Calculations on an O atom (of a hydroxyl; neighbours Zn at 2.14 Å (which has 4 O), In at 2.16 Å (6 O), In at 2.22 Å (6 O); H at 1.005 Å; 1.0 Å from the defect) at interstitial H (charge -1; as a hydroxyl; nearest metals Zn at 2.5 Å, Ga at 2.5 Å, Zn at 2.5 Å, In at 2.6 Å and In at 2.8 Å) in amorphous phase of In-Ga-Zn-O with 3:1:1 cation stoichiometry with r2SCAN ΔSCF (remark: a learned potential made the glass; it may ionize in a larger cell; metals trap two of the electrons, and in HSE06 such forms are almost never as stable as charge +1; includes a lasting rearrangement of the glass; without the cell's charged background, about 0.2 eV higher per unit of positive charge) yield an O 1s core-level binding energy shift relative to the O average in the defect-free film of 0.73 eV.

Calculations on a 2-atom rhodium nucleus on the clean TiN(100) surface (most favorable stacked or standing-up configuration) with r2SCAN+rVV10 yield a shortest Rh-Rh distance in the cluster of 2.37 Å, a shortest interatomic distance to N in the surface of 1.97 Å, a Σq_Bader over the cluster atoms of -0.65 e, a total Hirshfeld spin moment of the cluster of 2.2 μB and an E_adh (vs. isolated cluster at its as-adsorbed geometry, positive if bound) of 4.00 eV.

Calculations on the aqueous cleavage of the Ge-O bond of Ge(OH)2F-OGe(OH)3 (a cluster model of GeO2) by H2O2 (keeping its O-O bond) (3 further explicit waters, etchant at 1 mol/L, associative path) with ωB97M-V/C-PCM//B3LYP-D4 (remark: this method missed its lab check) yield a ΔG‡ at 25 °C (maximum rise in G from the reactants or any prior minimum) of 37.7 kJ mol⁻¹ and a decadic logarithm of the Eyring–Polanyi rate per bond in s⁻¹ at 25 °C with etchant at 1 mol dm⁻³ of 6.2.

With ωB97M-V//r2SCAN+rVV10, we obtain for the reaction N-H* + Ru(EtCp)(NC4H4) → N-Ru(EtCp)* + pyrrole (Ru(EtCp)(NC4H4) = (ethylcyclopentadienyl)(pyrrolyl)ruthenium) at a full inhibitor layer of acetic acid (bound by AcOH + NH2* → C2H3O2* + NH3; 4.3 per nm²) on amorphous Si3N4 with 4.3×10¹⁴ cm⁻² NH2 and 4.3×10¹⁴ cm⁻² NH (1.16 nm² supercell) (remark: not checked against measurements; its edge-sharing tetrahedra may be unusually reactive; one patch of a glass that a learned potential made; the slab has a lower form) an E_TS relative to the separated reactants of 1.46 eV, a reaction barrier from the adsorbed state of 2.45 eV, a TS energy on the inhibited surface relative to that on the uninhibited surface, each at its best site of 0.98 eV, a ΔE, separated reactants → adsorbed products of 0.74 eV and a reaction energy from the separated reactants to the separated products of 2.03 eV.

With HSE06 on r2SCAN geometries, we obtain for an In atom (bonded to 5 O; to 6 O without the defect; 2.10 Å from the defect) at an O vacancy (charge +2; the missing O was bonded to 3 In and 1 Zn; nearest metals In at 2.1 Å, Zn at 2.2 Å, In at 2.4 Å, In at 2.9 Å and Ga at 3.0 Å) in amorphous InGaZnO4 (remark: such values missed their lab check, which had only other elements; a learned potential made the glass) a ¹¹⁵In NMR quadrupolar coupling parameter C_Q of 136 MHz.

With r2SCAN+rVV10//rev-vdW-DF2, we obtain for the dissociation of adsorbed CH3CH2NHCH3 into adsorbed CH3CHNHCH3 and H on Rh(111) (remark: the same calculation in rev-vdW-DF2 missed its lab check; the slab's lower magnetic state isn't used) a forward activation barrier from the adsorbed reactant of 0.63 eV and an E_a,app (from the gas-phase reactant) of -1.03 eV.

Calculations on the reaction Co(iPr-amd)2* → Co(CH3CH(CH2)NC(CH3)NCH(CH3)CH3)(iPr-amd)* + H* on Co/Si-terminated CoSi(100) (iPr-amd: N,N'-diisopropylacetamidinate) with rev-vdW-DF2 (remark: the barrier may be too low, as DFT didn't follow the whole path) yield a TS C···H distance (bond cleavage) of 1.65 Å, a magnitude of the imaginary frequency at the transition state in the rigid-slab approximation of 482 cm-1, a net adsorbate charge at the transition state from Bader analysis of -1.58 e and a ZPE correction to E_a,fwd of -0.12 eV.

Calculations on the reaction CHCHO* → C2H2* + O* on Mo(321) with rev-vdW-DF2 yield a TS C···O distance (bond cleavage) of 1.70 Å, a magnitude of the imaginary frequency at the transition state in the rigid-slab approximation of 428 cm-1, a net adsorbate charge at the transition state from Bader analysis of -1.69 e and a ZPE correction to E_a,fwd of -0.07 eV.

With HSE06 on r2SCAN geometries, we obtain for an O atom (bonded to 4 In; 3.05 Å from the defect) at an O vacancy (charge +2; the missing O was bonded to 2 In and 2 Zn; nearest metals Zn at 2.1 Å, In at 2.3 Å, In at 2.5 Å, Zn at 3.0 Å and Zn at 3.1 Å) in amorphous In-Zn mixed oxide with a molar In-to-Zn ratio of 1:1 (remark: such values missed their lab check; a learned potential made the glass) an electric quadrupole coupling constant C_Q of the O-17 nucleus of -2.01 MHz.

Calculations on randomly placed O atoms on N sites in Ta2N in P-3m1 (3.0 per 100 lattice sites, or 9% of the N sites) with PBEsol yield a smallest nearest-neighbour separation between oxygen atoms of 2.47 Å, a smallest separation between any oxygen atom and its nearest nitrogen neighbour of 2.99 Å, a smallest separation between any oxygen atom and its nearest tantalum neighbour of 2.06 Å, a smallest nearest-neighbour separation between nitrogen atoms of 3.02 Å, a smallest separation between any nitrogen atom and its nearest tantalum neighbour of 2.13 Å and a smallest nearest-neighbour separation between tantalum atoms of 2.73 Å.

With PBE0-D3(BJ)//ωB97X-D3(BJ), we obtain for the H-loss channel forming ReO3⁻ in DEA to gaseous ReO3H (remark: not checked against measurements) a 0 K thermochemical threshold energy of 0.00 eV.

Calculations on the gas-phase dissociative ionization e⁻ + AlCl3(NMe3) → AlCl3⁺ + NMe3 + 2 e⁻ with ωB97M-V//ωB97X-D3(BJ) (remark: not checked against measurements) yield a 0 K thermochemical threshold energy of 13.27 eV.

With RPBE, we obtain for half-Heusler BiNiMg in F-43m (remark: not checked against measurements) a λ_ep of 0.281, a λ_tr of 0.268 and an ω_log of 12.9 meV.

Calculations on an O atom (bonded to 3 Ga at 1.84 to 2.26 Å) in amorphous-phase Ga2O3 (pristine structure from quench run 4) with HSE06 on r2SCAN geometries (remark: such values missed their lab check; a learned potential made the glass; the sign means little, as η is near 1) yield an electric quadrupole coupling constant C_Q of the O-17 nucleus of -4.76 MHz.

With ωB97X-D3(BJ), we obtain for gaseous CF3CF=CHF⁻ (doublet, anion of: (Z)-1,2,3,3,3-pentafluoropropene) (remark: the ion is twisted about the double bond; the ion is at best metastable) a least positive Hirshfeld partial charge among the fluorine atoms of -0.20 e, a highest q_Hirshfeld among the F atoms of -0.11 e, a net Hirshfeld charge on the CH fragment of -0.17 e, a lowest Hirshfeld charge on any C atom not bonded to H of -0.21 e, a most positive Hirshfeld partial charge on any carbon atom not bound to hydrogen of 0.14 e and a lowest Hirshfeld spin population (N_α − N_β) on one F atom of 0.01.

With r2SCAN-D4//ωB97X-D3(BJ), we obtain for the Ba–F bond in gas-phase BaF (remark: not checked against measurements) a dissociation energy at 0 K of 6.36 eV.

Calculations on the reaction SiH2F2* → SiH2F* + F* on Ni-terminated δ-Ni2Si(100) (axes b < a < c) with harmonic transition-state theory on RPBE//rev-vdW-DF2 (remark: it probably has a faster way to split) yield a log10 of the forward rate constant in s⁻¹ at 200 °C of 0.8, a log10 of the forward rate constant in s⁻¹ at 300 °C of 2.8, a log10 of the forward rate constant in s⁻¹ at 400 °C of 4.2, a log₁₀(k_−1/s⁻¹), reverse step, per site with θ = 1 for each reacting adsorbate, T = 300 °C of 7.1 and a common logarithm of the reaction probability per molecule striking the surface from the gas at 300 °C of -4.0.

With r2SCAN+rVV10, we obtain for the reaction OH* → O* + H* (decomposition of an adsorbed fragment; the group's H moves to a surface Si atom that is two bonds from its site, and its O atom bonds to a surface Si atom that is bonded to its site) at the two atoms of one dimer (Si-OH and Si-H) on Si(001)-(2×1), bare except at the reaction site (2.36 nm² surface cell) a new H-Si bond length in the product of 1.49 Å and a new O-Si bond length in the product of 1.66 Å.

With HSE06 on r2SCAN geometries, we obtain for an In atom (bonded to 5 O; 2.14 Å from the defect) at an O vacancy holding one H (charge -1; as H on metal; the missing O was bonded to 2 In and 1 Ga; nearest metals In at 1.7 Å, In at 1.8 Å, In at 2.1 Å, In at 3.0 Å and In at 3.6 Å) in amorphous In-Ga-Zn oxide (In:Ga:Zn = 4:1:1) (remark: such values missed their lab check, which had only other elements; a learned potential made the glass; it may ionize in a larger cell; metals trap two of the electrons, and in HSE06 such forms are almost never as stable as charge +1) a ¹¹⁵In NMR quadrupolar coupling parameter C_Q of -209 MHz.

Calculations on the net deposition reaction 2Ru(CO)5(g) + 6SiH2I2(g) = Ru2Si3(s) + 3SiI4(g) + 10CO(g) + 6H2(g) with CCSD(T) with measured sublimation enthalpies and rev-vdW-DF2's formation energy of the solid yield a reaction enthalpy ΔH at T = 298 K of -0.11 eV.

With HSE06 (relaxed in HSE06), we obtain for nitrogen substituting for oxygen in amorphous indium gallium zinc oxide (In:Ga:Zn = 1:2:1) (at an O site with original bond lengths of 1.87 and 1.91 Å (Zn–O) and 1.99 Å (In–O), E_F at the CBM, relative to ½N2 and ½O2) (remark: a learned potential made the glass; not checked against measurements, and a related check on crystals missed; one site in one model) a ΔE_f (charge -1) of 3.47 eV.

Calculations on the breakup of the free negative ion IrClBr2⁻ into IrBr2⁻ and Cl fragments with ωB97M-V//ωB97X-D3(BJ) (remark: not checked against measurements; a ground state's spin is unsure) yield a dissociation energy at 0 K of 2.79 eV.

Calculations on δ′-LiAl3 with TASK (remark: not checked against measurements) yield a ρ₀λ figure of merit in the constant-mean-free-path approximation of 8.71 ×10⁻¹⁶ Ω m².

With ωB97X-D3(BJ), we obtain for gaseous InFCl2⁺ (doublet, cation of: dichlorofluoroindium) a mode 1 harmonic frequency (6 modes sorted low to high) of 66 cm-1, a mode 2 harmonic frequency (6 modes sorted low to high) of 105 cm-1, a mode 3 harmonic frequency (6 modes sorted low to high) of 186 cm-1, a mode 4 harmonic frequency (6 modes sorted low to high) of 259 cm-1, a mode 5 harmonic frequency (6 modes sorted low to high) of 389 cm-1 and a mode 6 harmonic frequency (6 modes sorted low to high) of 707 cm-1.

Calculations on a full inhibitor layer of trimethoxy(propyl)silane (bound by Si(nPr)(OMe)3 → SiC5H13O2* + CH3O*) on Mo native oxide, modeled as a-MoO3 with 4.1 OH/nm² (1.46 nm² surface unit cell, packing density 1.4 molecules/nm²) with rev-vdW-DF2//r2SCAN+rVV10 (remark: r2SCAN+rVV10 missed its lab check on layers' densities and losses; not fully relaxed; one patch of a glass that a learned potential made; the reference surface relaxed to a lower form) yield a reaction energy per molecule, averaged over the layer of -0.97 eV and a reaction energy for reinstating the most weakly bound molecule in the layer of -1.15 eV.

Calculations on interstitial H near the interface of amorphous HfO2 on amorphous InGa3Zn2O8 (0.6 Å into the amorphous InGa3Zn2O8 from interface 2, bonded to 1 O at charge +1, bonded to 1 Ga + 1 Hf at charge -1) with HISS (remark: one site in one model; a metastable level in HSE06; the same calculation in HSE06 missed its lab check) yield a defect level (0/-1) above E_V of a-InGa3Zn2O8 of 1.68 eV.

With r2SCAN + T-matrix and Boltzmann transport, we obtain for P(O) in alpha-aluminum oxide in R-3c (charge state -1, free-carrier scattering neglected, defect concentration 1 × 10²⁰ cm⁻³, directionally averaged) (remark: this method missed its lab check on dopants that give free carriers; the defect's scattering is probably a little low) a phonon thermal conductivity at 300 K with defect-induced force-constant changes but no mass difference of 29.6 W/(m K).

Calculations on the aqueous cleavage of the Si-Ge bond of Si(GeH3)2F-GeH3 (a cluster model of SiGe) by HF2⁻ (3 further explicit waters, etchant at 1 mol/L, associative path) with r2SCAN-D4/SMD//B3LYP-D4 (remark: this method missed its lab check; no saddle was found, so a constrained structure stands in for it) yield a ΔG_TS1 relative to the sum of the isolated reactants (Si–F bond making, T = 25 °C) of 38.1 kJ mol⁻¹, a free energy of the second transition state (Si–Ge bond breaking) relative to the isolated reactants at 25 °C of 63.1 kJ mol⁻¹ and a Gibbs free energy of the third transition state (Si–F bond formation with 2 H transfers) relative to the separated reactants at 25 °C of 57.5 kJ mol⁻¹.

With optB88-vdW//rev-vdW-DF2, we obtain for the reaction AlH(CH3)2* → AlH(CH3)* + CH3* on Al/Sc-terminated Al3Sc(111) precovered with 16.4 Al per nm² (1.16 nm² cell) (remark: the same calculation in rev-vdW-DF2 missed its lab check on clean surfaces' barriers; the surface itself rearranges; counts from the reactant's rearranged layer) an E_a,app (from the gas-phase reactant) of -1.07 eV and a change in apparent activation energy relative to the clean surface, both measured from the gas phase of 0.10 eV.

Calculations on wurtzite ZnO with Ga on 4.17% of the cation sites and compensating vacancies on 2.08% of the cation sites (stress-free, one quasi-random Zn45Ga2O48 cell, single domain) with r2SCAN+rVV10 yield a frozen-ion piezoelectric stress coefficient e33 of -0.66 C/m2, an internal-strain contribution to the piezoelectric constant e33 of 1.97 C/m2 and a clamped-ion elastic stiffness C33 of 310 GPa.

Calculations on gaseous Mo(NtBu)(NMe2) (name: (tert-butylimido)(dimethylamido)molybdenum) with B2GP-PLYP-D3(BJ)//ωB97X-D3(BJ) (remark: not checked against measurements; a ground state's spin is unsure; spin-contaminated) yield an IE_ad of 6.23 eV.

Calculations on C on B's site in BN in F-43m (charge 0, spin 1/2, about C3v symmetry, nucleus: B with 4 N at 1.55 to 1.60 Å, 2.56 Å from the atom with the most spin, mean of 6 alike) with HSE06 (remark: this charge is never the stable one; in a test radical the isotropic part was over 25% off the all-electron value) yield an isotropic hyperfine parameter a for ¹¹B of 4.51 MHz and an A_dip(¹¹B) (A∥ = A_iso + 2A_dip) of 1.13 MHz.